DFT-PBE run on Ti2Na2Sb2O in #139, +3.6% equibiaxial strain in (110) finished: a-axis lattice constant = 4.170 Å, lattice constant c = 17.46 Å, volumetric mass density = 4.396 g/cm3, mean NN distance = 2.608 Å, smallest first-neighbour distance of antimony = 2.923 Å, longest Sb bond length in the first coordination shell = 3.665 Å [measured: unstrained Ti2Na2Sb2O (anti-K2NiF4 type, I4/mmm): a = 4.144, c = 16.561 Å]
DFT-PBE run on NaInOS in Pmm2 finished: a-axis lattice constant = 3.592 Å, length of lattice vector b = 3.953 Å, lattice constant c = 5.982 Å, volumetric mass density = 3.634 g/cm3, mean NN distance = 2.272 Å
DFT-PBE run on MnFe4Co2 in Fmm2, +0.8% biaxial strain in the (001) plane finished: a-axis lattice constant = 2.839 Å, length of lattice vector b = 4.058 Å, lattice constant c = 27.95 Å, volumetric mass density = 8.171 g/cm3, mean NN distance = 2.445 Å, smallest first-neighbour distance of iron = 2.435 Å
DFT-PBE run on t-ZrO2, -3% equibiaxial strain in (001) finished: a-axis lattice constant = 3.514 Å, lattice constant c = 5.363 Å, volumetric mass density = 6.179 g/cm3, mean NN distance = 2.049 Å, smallest first-neighbour distance of zirconium = 2.049 Å, longest Zr bond length in the first coordination shell = 2.049 Å [measured: unstrained ZrO2 (tetragonal, P42/nmc): a = 5.11 Å (face-centred fluorite-type cell), density 6.09 g/cm³ (ceramic, Y2O3-stabilised)]
DFT-PBE run on ZnCdMgS3 in #156 finished: a-axis lattice constant = 4.020 Å, lattice constant c = 9.882 Å, volumetric mass density = 3.582 g/cm3, mean NN distance = 2.427 Å
r²SCAN+D3(BJ) run on Sn4S7Te in P3m1 finished: a-axis lattice constant = 3.704 Å, lattice constant c = 24.30 Å, volumetric mass density = 4.754 g/cm3, mean NN distance = 2.607 Å, smallest first-neighbour distance of tellurium = 2.889 Å, longest Te bond length in the first coordination shell = 2.889 Å
DFT-PBEsol run on AlCu2Ag2 in #107 finished: a-axis lattice constant = 2.981 Å, lattice constant c = 15.90 Å, volumetric mass density = 8.691 g/cm3, mean NN distance = 2.568 Å, smallest first-neighbour distance of silver = 2.655 Å, longest Ag bond length in the first coordination shell = 3.094 Å
DFT-PBE run on Pt2CsSe3 in #166, +0.5% equibiaxial strain in (0001) finished: a-axis lattice constant = 7.586 Å, lattice constant c = 21.74 Å, volumetric mass density = 6.990 g/cm3, mean NN distance = 2.678 Å, smallest first-neighbour distance of platinum = 2.478 Å, longest Pt bond length in the first coordination shell = 2.556 Å
DFT-PBEsol run on CuS in #216 finished: a-axis lattice constant = 5.129 Å, volumetric mass density = 4.707 g/cm3, mean NN distance = 2.221 Å [measured: CuS (P63/mmc): density 4.6 g/cm³ (288 to 298 K); CuS (zincblende, F-43m): a = 5.387 Å (film, electron diffraction)]
DFT-PBE run on GeSnC2 in #160 finished: a-axis lattice constant = 3.424 Å, lattice constant c = 17.54 Å, volumetric mass density = 6.025 g/cm3, mean NN distance = 1.842 Å, smallest first-neighbour distance of germanium = 2.100 Å, longest Ge bond length in the first coordination shell = 2.100 Å
DFT-PBEsol run on Zn3Li2Te4 in #215, +1.6% equibiaxial strain in (111) finished: a-axis lattice constant = 6.205 Å, volumetric mass density = 5.011 g/cm3, mean NN distance = 2.674 Å, smallest first-neighbour distance of tellurium = 2.670 Å, longest Te bond length in the first coordination shell = 2.699 Å, lattice strain Δd/d_0 of the (111) planes = -1.122 %
DFT-PBE run on Ti2ZrBa3O9 in #65, -3% [100] uniaxial strain finished: a-axis lattice constant = 5.601 Å, length of lattice vector b = 17.43 Å, lattice constant c = 4.146 Å, volumetric mass density = 6.094 g/cm3, mean NN distance = 2.161 Å, smallest first-neighbour distance of oxygen = 1.956 Å